Ga6AlAsSb6 in R3m, neutral Ga vacancy (site 6 of 6), 42-atom cell, from the pure elements by PBEsol -> formation energy 2.19 eV
Cu1 In5 Se8 in C2, neutral lithium in an interstitial position, 28-site supercell, all Δμ = 0 relative to the elemental phases by PBEsol+D3 (remark: doubtful: it includes the strain energy of another functional's geometry) -> formation energy -0.80 eV